Computed values

Ti₂CH in No. 166
functional: r2SCAN
theoretical density: 4.55 g/cm3
atomization energy per atom: 5.60 eV per atom
N(E_F): 0.557 per eV per atom

Ba3NiO4 in R-3c
functional: r2SCAN
theoretical density: 6.02 g/cm3
signed distance to the hull of all other phases (positive above): 40 meV/atom
atomization energy per atom: 5.14 eV per atom

Sc₃₂RuBi₁₅Sb₁₆ in No. 221
functional: r2SCAN+rVV10
theoretical density: 6.68 g/cm3
signed distance to the hull of all other phases (positive above): 47 meV/atom
atomization energy per atom: 4.45 eV per atom
N(E_F): 0.17 per eV per atom

Ti₁₉Ge₄N₁₆ in No. 166
functional: r2SCAN
theoretical density: 5.67 g/cm3
signed distance to the hull of all other phases (positive above): 23 meV/atom
atomization energy per atom: 6.32 eV per atom
N(E_F): 0.45 per eV per atom

FeRuIrGe in No. 216
functional: r2SCAN
theoretical density: 12.95 g/cm3
signed distance to the hull of all other phases (positive above): 44 meV/atom
atomization energy per atom: 5.70 eV per atom
N(E_F): 0.54 per eV per atom

TiNbCoNiSi₂ in No. 31
functional: r2SCAN
theoretical density: 6.66 g/cm3
signed distance to the hull of all other phases (positive above): 6 meV/atom
atomization energy per atom: 5.74 eV per atom
N(E_F): 0.19 per eV per atom

KPt2Ge in I4/mcm
functional: r2SCAN
theoretical density: 7.70 g/cm3
signed distance to the hull of all other phases (positive above): 182 meV/atom
atomization energy per atom: 4.30 eV per atom
N(E_F): 0.48 per eV per atom

Nb₆AlBi in No. 129
functional: r2SCAN
theoretical density: 8.44 g/cm3
signed distance to the hull of all other phases (positive above): 51 meV/atom
atomization energy per atom: 5.66 eV per atom
N(E_F): 0.64 per eV per atom

RbBiSiO₅ in No. 33
functional: r2SCAN
theoretical density: 5.28 g/cm3
signed distance to the hull of all other phases (positive above): -1 meV/atom
atomization energy per atom: 4.70 eV per atom

HgCd₃O₄ in No. 121
functional: r2SCAN
theoretical density: 7.50 g/cm3
signed distance to the hull of all other phases (positive above): 125 meV/atom
atomization energy per atom: 2.81 eV per atom

Fe₁₀BeSi₆ in No. 162
functional: r2SCAN
theoretical density: 6.56 g/cm3
signed distance to the hull of all other phases (positive above): 28 meV/atom
atomization energy per atom: 4.83 eV per atom
N(E_F): 0.52 per eV per atom

Fe2Mo3O12 in Ia-3d
functional: r2SCAN+U
theoretical density: 3.77 g/cm3
signed distance to the hull of all other phases (positive above): 60 meV/atom

WO₃ in No. 113
functional: r2SCAN
theoretical density: 6.85 g/cm3
signed distance to the hull of all other phases (positive above): 32 meV/atom
atomization energy per atom: 6.40 eV per atom
lab value: WO3 (P21/c): density = 7.16 g/cm³, cohesive energy = 2439.8 kJ/mol (enthalpy of atomisation at 298.15 K)

Bi₂AuTe₅ in No. 166
functional: r2SCAN+D4
theoretical density: 8.45 g/cm3
signed distance to the hull of all other phases (positive above): 86 meV/atom
N(E_F): 0.56 per eV per atom

Y₃Bi₅O₁₂ in No. 19
functional: r2SCAN+U
theoretical density: 7.67 g/cm3

ZnSnP₂ in No. 115
functional: r2SCAN
theoretical density: 4.52 g/cm3
signed distance to the hull of all other phases (positive above): -24 meV/atom
atomization energy per atom: 3.15 eV per atom
lab value: ZnSnP2 (chalcopyrite, I-42d): density = 4.52 g/cm³ (298 K, X-ray)

CsCa8Ga8GeTa3Si6O42 in P1
functional: r2SCANh
theoretical density: 4.71 g/cm3
signed distance to the hull of all other phases (positive above): 36 meV/atom

Li₁₅W₄O₂₀ in No. 2
functional: r2SCAN+U
theoretical density: 5.37 g/cm3
signed distance to the hull of all other phases (positive above): 40 meV/atom

RhPb₂ in No. 140
functional: r2SCAN
theoretical density: 12.92 g/cm3
signed distance to the hull of all other phases (positive above): 13 meV/atom
atomization energy per atom: 3.80 eV per atom
N(E_F): 0.49 per eV per atom

HgCdGeSiP₄ in No. 82
functional: r2SCAN
theoretical density: 5.12 g/cm3
atomization energy per atom: 3.10 eV per atom

Ni3AuN in Pm-3m
functional: r2SCAN
theoretical density: 11.71 g/cm3
signed distance to the hull of all other phases (positive above): -41 meV/atom
atomization energy per atom: 4.48 eV per atom
N(E_F): 0.77 per eV per atom

Ga₂Al₇As₉ in No. 156
functional: r2SCAN+rVV10
theoretical density: 4.08 g/cm3
signed distance to the hull of all other phases (positive above): 0 meV/atom
atomization energy per atom: 3.89 eV per atom

LiPtPb in F-43m
functional: r2SCAN+rVV10
theoretical density: 10.90 g/cm3
signed distance to the hull of all other phases (positive above): 77 meV/atom
atomization energy per atom: 3.96 eV per atom
N(E_F): 0.45 per eV per atom

Li6HgSi3Te2S8 in C2
functional: r2SCAN
theoretical density: 3.20 g/cm3
signed distance to the hull of all other phases (positive above): 50 meV/atom
atomization energy per atom: 3.60 eV per atom

Pb₇GdTh₈Cl₄₈ in No. 147
functional: r2SCAN+rVV10
theoretical density: 4.32 g/cm3
signed distance to the hull of all other phases (positive above): 102 meV/atom
atomization energy per atom: 4.31 eV per atom
N(E_F): 0.37 per eV per atom

Y₄MnS₇ in No. 8
functional: r2SCAN
theoretical density: 3.99 g/cm3
signed distance to the hull of all other phases (positive above): 34 meV/atom
atomization energy per atom: 5.53 eV per atom
lab value: Y4MnS7 (monoclinic, Y5S7 type, C2/m): density = 3.89 g/cm³ (directly measured density)

CdI2-type HfTe₂, treated as non-magnetic
functional: r2SCAN+rVV10
theoretical density: 7.78 g/cm3
atomization energy per atom: 4.88 eV per atom
N(E_F): 0.123 per eV per atom

Y₄HfNb₂O₁₂ in No. 12
functional: r2SCAN
theoretical density: 6.16 g/cm3
signed distance to the hull of all other phases (positive above): 20 meV/atom
atomization energy per atom: 7.24 eV per atom

TeSe₃O in No. 1
functional: r2SCAN+D4
theoretical density: 4.84 g/cm3
signed distance to the hull of all other phases (positive above): 109 meV/atom

tetragonal Nb₅Ge₃
functional: r2SCAN
theoretical density: 8.43 g/cm3
signed distance to the hull of all other phases (positive above): -38 meV/atom
atomization energy per atom: 6.03 eV per atom
N(E_F): 0.41 per eV per atom
lab value: density = 8.55 g/cm³ (W5Si3 type, X-ray density)

ThScSi₃Cl in No. 63
functional: r2SCAN
theoretical density: 5.45 g/cm3
atomization energy per atom: 5.11 eV per atom
N(E_F): 0.33 per eV per atom

Sr₂Hf₆N₉ in No. 162
functional: r2SCAN
theoretical density: 9.64 g/cm3
signed distance to the hull of all other phases (positive above): 0 meV/atom
atomization energy per atom: 6.78 eV per atom
N(E_F): 0.16 per eV per atom